Calculated properties

Calculations on gaseous WH2Cl⁻ (anion of: chlorodihydridotungsten) with ωB97M-V//ωB97X-D3(BJ) yield a spin multiplicity of the ground state of 5.
With ωB97M-V//PBE0-D3(BJ), we obtain for gaseous Cr(dmap)3 (dmap: 1-dimethylamino-2-propoxo) a ground-state spin multiplicity of 4.
With ωB97M-V//PBE0-D3(BJ), we obtain for gaseous W(NH2)5 a ground-state spin multiplicity of 2.
Calculations on gaseous IrCp(CNMe)⁻ (anion of: (cyclopentadienyl)(methyl isocyanide)iridium) with ωB97M-V//ωB97X-D3(BJ) yield a spin multiplicity of the ground state of 2.
With ωB97M-V//ωB97X-D3(BJ), we obtain for gaseous Fe(C4H6)(CO) (name: (butadiene)(carbonyl)iron) (remark: spin-contaminated) a spin multiplicity of the ground state of 3.
With ωB97M-V//PBE0-D3(BJ), we obtain for gaseous GeF a ground-state spin multiplicity of 2.
With ωB97M-V//ωB97X-D3(BJ), we obtain for gaseous MoO2H⁺ (rearranged, cation of: hydridodioxomolybdenum) a spin multiplicity of the ground state of 3.
Calculations on gaseous Pt(acac)⁻ (anion of: (acetylacetonato)platinum) with ωB97M-V//ωB97X-D3(BJ) yield a spin multiplicity of the ground state of 3.
Calculations on gaseous FeMe⁺ (cation of: methyliron) with ωB97M-V//ωB97X-D3(BJ) yield a spin multiplicity of the ground state of 5.
Calculations on gaseous CdMe⁻ (anion of: methylcadmium) with ωB97M-V//ωB97X-D3(BJ) yield a spin multiplicity of the ground state of 1.
With ωB97M-V//ωB97X-D3(BJ), we obtain for gaseous NiH(acac)⁺ (cation of: (acetylacetonato)hydridonickel) a spin multiplicity of the ground state of 2.
With ωB97M-V//PBE0-D3(BJ), we obtain for gaseous SnBr (remark: spin-orbit coupling is treated only roughly) a ground-state spin multiplicity of 2.